We ran r2SCAN+rVV10 on the (100) facet of HgIn4Te2Se (space group P2/m) (outermost layer HgSe, subsurface 2 In and, on the other side, outermost layer 2 In, subsurface 2 Te) and found that its averaged surface energy E_surf is 0.49 J/m2 and its average tensile surface stress (τ_11 + τ_22)/2 is 0.4 N/m.
We ran r2SCAN+rVV10 on the (001) surface of BaSr2SnO (space group P4/mmm) (ending in Sr2O over BaSn and, on the other side, ending in BaSn over Sr2O) and found that its averaged surface energy E_surf is 0.83 J/m2 and its average tensile surface stress (τ_11 + τ_22)/2 is 1.0 N/m.
When the (001) facet of post-perovskite CaRhO3 (outermost layer O, subsurface Rh and, on the other side, outermost layer CaO, subsurface O) is calculated with r2SCAN meta-GGA, the averaged surface energy E_surf is 1.57 J/m2 and the average tensile surface stress (τ_11 + τ_22)/2 is -0.3 N/m.
We ran r2SCAN meta-GGA on the (10-11) facet of Sc4As3Te (space group P63/mmc) (outermost layer Te, subsurface Sc, Sc, Sc, As, As, ScAs, Sc, Te, As and Sc and, on the other side, outermost layer Te, subsurface Sc, Sc, As, ScAs, Te, As and Sc) and found that its averaged surface energy E_surf is 1.09 J/m2 and its average tensile surface stress (τ_11 + τ_22)/2 is 1.3 N/m.